First-principles data

Pt₆Ag₅ (1 0 0) [C2/m], 22.1-Å-thick slab by GGA-PBEsol → workfunction 5.35 eV
MnAu₄Ag [P4/mmm] by GGA-PBEsol (remark: not the ground state) → enthalpy of formation -0.02 eV atom⁻¹
Hg₅Zn₂Se₂Te₅ [Cm], indium atom occupying a mercury lattice site (In_Hg) (site 5 of 5), on 1 of 15 sublattice sites by GGA-PBEsol → calculated HOMO-LUMO energy gap ΔEHL 0.000 eV
BaCo₂Ga₅ (0 1 0) [Immm], 10.3-Å-thick slab by N12 (remark: doubtful: it includes the strain energy of another functional's geometry) → surface energy per unit area 1.15 J m-2
NpSeO5, sheet by HSE → ionization potential (IP) 8.06 eV
TiNiCuAl, film with its surfaces parallel to the (110) planes, approximately 8 Å thick, with Ir on the outermost Al sites by GGA-PBEsol → workfunction 4.87 eV
β-Mn-type Mo₃Al₂C, manganese atom occupying a molybdenum lattice site (Mn_Mo), on 1 of 12 sublattice sites by PBEsol+DMFT → maximum dynamically screened moment of a d shell in the paramagnetic state 2.294 μ_B, largest unscreened (instantaneous) d-shell local moment 2.796 μ_B
Zr₂Ti₂CrN₅ [I4mm], neutral zirconium monovacancy (V_Zr) (site 2 of 2), supercell of 50 atoms by HLE17 (remark: not the ground state; doubtful) → D(E) averaged from about 0.4 eV below to about 0.4 eV above EF 0.310 states/eV per atom, spin polarization ratio near the Fermi energy 3.58 %, net magnetic moment of the simulation cell (spin only) 16.93 μ_B, largest single-site spin moment (m_max) 3.406 μ_B
Fe₂Pd₆Cu (1 0 0) [Fmmm], 3.9-Å-thick slab by GGA-PBEsol → D(E) averaged from about 0.2 eV below to about 0.2 eV above EF 0.663 states/eV per atom, spin polarization ratio near the Fermi energy -35.66 %, largest single-site spin moment (m_max) 3.266 μ_B
WMoCrC₃ (112̄0) [P3m1], 8.5-Å-thick slab by HSE → calculated E_gap 0.00 eV
Ir₄Ni₅ (1 1 0) [I4/mmm], 11.0-Å-thick slab by PET-OMat-S (machine-learned potential) → surface energy per unit area 2.50 J m-2
Hf₃TaS₂Se₆ [P2/m], neutral selenium antisite on the sulfur site (Se_S), supercell of 36 atoms by r2SCAN+D3(BJ) → mean outward displacement of first-shell atoms from the defect site 0.026 Å, maximum host-atom displacement Δr_max 0.028 Å
TiPtS4 [P-3m1], neutral S vacancy (site 1 of 4), 36-atom cell, from the pure elements by rVV10 → formation energy E_f 2.07 eV
ZrNi₂Si₂ (1 0 0) [I4/mmm], 11.2-Å-thick slab by r2SCAN+rVV10 → D(E) averaged from about 0.2 eV below to about 0.2 eV above EF 0.704 states/eV per atom
Ag2GaAlSe4 [I-4], neutral Ag-on-Ga antisite, 32-atom cell by revTPSS → calculated widest gap in the density of states around EF 0.925 eV, calculated HOMO-LUMO energy gap ΔEHL 0.000 eV
In₂Ga₂P₃As [Cm], lead atom occupying an indium lattice site (Pb_In) (next to 4 P), on 1 of 8 sublattice sites by r2SCAN+rVV10 → substitution energy E_sub 1.74 eV